Calculated properties

SrCaMgSi$_2$O$_7$ [P2$_1$] | r²SCAN | rms displacement along one axis at 298 K (Sr): 0.089 Å | rms displacement along one axis at 298 K (Ca): 0.109 Å | rms displacement along one axis at 298 K (Mg): 0.082 Å | rms displacement along one axis at 298 K (Si): 0.075 Å | rms displacement along one axis at 298 K (O): 0.104 Å
strontium indium phosphide Sr$_3$In$_2$P$_4$ [Pnnm] | r²SCAN+rVV10 | rms displacement along one axis at 298 K (Sr): 0.104 Å | rms displacement along one axis at 298 K (In): 0.093 Å | rms displacement along one axis at 298 K (P): 0.094 Å
Na4Mg(SCN)6 [P-31c] | r²SCAN | rms displacement along one axis at 298 K (Na): 0.189 Å | rms displacement along one axis at 298 K (Mg): 0.134 Å | rms displacement along one axis at 298 K (C): 0.147 Å | rms displacement along one axis at 298 K (N): 0.168 Å | rms displacement along one axis at 298 K (S): 0.172 Å
barium lanthanum zinc oxide BaLa$_2$ZnO$_5$ [I4/mcm] | r²SCAN | rms displacement along one axis at 298 K (Ba): 0.091 Å | rms displacement along one axis at 298 K (La): 0.071 Å | rms displacement along one axis at 298 K (Zn): 0.074 Å | rms displacement along one axis at 298 K (O): 0.101 Å
chalcopyrite cadmium silicon arsenide | r²SCAN | rms displacement along one axis at 298 K (Cd): 0.122 Å | rms displacement along one axis at 298 K (Si): 0.090 Å | rms displacement along one axis at 298 K (As): 0.095 Å
LaMg3 [Fm-3m] | r²SCAN | rms displacement along one axis at 298 K (La): 0.104 Å | rms displacement along one axis at 298 K (Mg): 0.118 Å
zinc selenite [Pbca] | r²SCAN | rms displacement along one axis at 298 K (Zn): 0.100 Å | rms displacement along one axis at 298 K (Se): 0.088 Å | rms displacement along one axis at 298 K (O): 0.110 Å
UO$_2$(O$_2$)·4H$_2$O [C2/c] | r²SCAN+rVV10 | rms displacement along one axis at 298 K (U): 0.110 Å | rms displacement along one axis at 298 K (O): 0.148 Å | rms displacement along one axis at 298 K (H): 0.190 Å
ordered Sr$_{0.5}$Ca$_{0.5}$TiGeO$_5$ [P2$_1$] | r²SCAN | rms displacement along one axis at 298 K (Sr): 0.096 Å | rms displacement along one axis at 298 K (Ca): 0.093 Å | rms displacement along one axis at 298 K (Ti): 0.069 Å | rms displacement along one axis at 298 K (Ge): 0.064 Å | rms displacement along one axis at 298 K (O): 0.086 Å
KScTeSe [R3m] | r²SCAN+rVV10 | rms displacement along one axis at 298 K (K): 0.128 Å | rms displacement along one axis at 298 K (Sc): 0.100 Å | rms displacement along one axis at 298 K (Te): 0.096 Å | rms displacement along one axis at 298 K (Se): 0.097 Å
CeCr2Al20 [Fd-3m] | r²SCAN | rms displacement along one axis at 298 K (Ce): 0.070 Å | rms displacement along one axis at 298 K (Cr): 0.066 Å | rms displacement along one axis at 298 K (Al): 0.089 Å
Pb(OH)Cl [Pnma] | r²SCAN | rms displacement along one axis at 298 K (Pb): 0.153 Å | rms displacement along one axis at 298 K (O): 0.136 Å | rms displacement along one axis at 298 K (H): 0.241 Å | rms displacement along one axis at 298 K (Cl): 0.155 Å